DFT results

CdHg2Be2Te5 (#160) by PET-OMAD-S (machine-learned potential) => shear modulus (Hill average) 16.47 GPa, Young's modulus (Hill average) 44.07 GPa, elastic constant C11 62.01 GPa, elastic constant C12 30.99 GPa, elastic constant C13 33.02 GPa, elastic constant C33 97.57 GPa
TaNbNi (Ima2) by MACE-MPA-0 (machine-learned potential) => shear modulus (Hill average) 54.50 GPa, Young's modulus (Hill average) 150.7 GPa, highest zone-centre vibration of the computed cell 243.0 cm⁻¹, energy of mixing from Ta2Ni and Nb2Ni in the I4/mcm structure -2.518 meV/atom, Poisson's ratio (Hill average) 0.383, longitudinal speed of sound in a polycrystal 4.971 km/s
ZnNi2V2O8 (#64) by MACE-MPA-0 (machine-learned potential) => shear modulus (Hill average) 55.61 GPa, Young's modulus (Hill average) 143.6 GPa, highest zone-centre vibration of the computed cell 859.6 cm⁻¹, energy of mixing from Zn3V2O8 and Ni3V2O8 in the Cmce structure 2.688 meV/atom, Poisson's ratio (Hill average) 0.291, longitudinal speed of sound in a polycrystal 6.392 km/s
rutile GeO2 (#136) by PET-OMAD-S (machine-learned potential) => shear modulus (Hill average) 128.8 GPa, Young's modulus (Hill average) 325.2 GPa, elastic constant C11 282.7 GPa, elastic constant C12 179.7 GPa, elastic constant C13 164.6 GPa, elastic constant C33 528.9 GPa; vs measured: shear modulus = 150 GPa (tetragonal, isotropic average), Young's modulus = 378 GPa (tetragonal, isotropic average), C11 = 337.2 GPa (rutile structure, 298 K), C12 = 188.2 GPa (rutile structure, 298 K), C13 = 187.4 GPa (rutile structure, 298 K), C33 = 599.4 GPa (rutile structure, 298 K)
ScY2N3 (#71) by DFT (PBEsol) => shear modulus (Hill average) 134.4 GPa, Young's modulus (Hill average) 323.2 GPa, Poisson's ratio (Hill average) 0.202, longitudinal speed of sound in a polycrystal 8.080 km/s, transverse speed of sound in a polycrystal 4.938 km/s, elastic Debye temperature 685.3 K
Pt4Al3GaGe4 (#215) by PET-MAD-S 1.6 (machine-learned potential) => shear modulus (Hill average) 24.71 GPa, Young's modulus (Hill average) 69.28 GPa, highest zone-centre vibration of the computed cell 280.8 cm⁻¹, energy of mixing from PtAlGe and PtGaGe in the F-43m structure 0.099 meV/atom, Poisson's ratio (Hill average) 0.402, longitudinal speed of sound in a polycrystal 3.938 km/s
AgRhSe2 (#160) by DFT (PBEsol) => shear modulus (Hill average) 25.61 GPa, Young's modulus (Hill average) 70.39 GPa, elastic constant C11 123.3 GPa, elastic constant C12 62.96 GPa, elastic constant C13 81.25 GPa, elastic constant C33 157.8 GPa
Zr3As4 (#220) by PET-OMAD-S (machine-learned potential) => shear modulus (Hill average) 60.52 GPa, Young's modulus (Hill average) 155.7 GPa, elastic constant C11 213.3 GPa, elastic constant C12 75.83 GPa, elastic constant C44 55.60 GPa, highest zone-centre vibration of the computed cell 216.9 cm⁻¹